Calculated properties

* K$_{2}$PbUO$_{6}$ in Fm-3m: r2SCAN nearest-neighbour U–O distance 2.07 Å, nearest-neighbour Pb–O distance 2.17 Å, nearest-neighbour K–O distance 3.00 Å
* K3Ti2NbO8 in P-3m1: r2SCAN average atomic basin volume of potassium from Bader analysis 18.9 Å³, average atomic basin volume of titanium from Bader analysis 8.4 Å³, average atomic basin volume of niobium from Bader analysis 8.9 Å³, average atomic basin volume of oxygen from Bader analysis 16.8 Å³
* CdAlBiTe in R3m: r2SCAN+rVV10 occupation n_4d per Cd atom 10, centroid of the occupied Cd 4d PDOS (E$_{VBM}$ = 0) -8.76 eV, occupation n_3p per Al atom 1.8, occupation n_6s per Bi atom 1.6, centroid of the occupied Bi 6s PDOS (E$_{VBM}$ = 0) -10.76 eV, occupation n_6p per Bi atom 3.7
* LiHSeO$_{3}$ in P2$_{1}$2$_{1}$2$_{1}$: r2SCAN shear modulus G 13.3 GPa, Young's modulus of elasticity 33.6 GPa, Poisson's ratio (μ) 0.26, crystallographic density D$_{x}$ 3.03 g cm⁻³, bulk modulus (K) 22.8 GPa, universal anisotropic index 0.73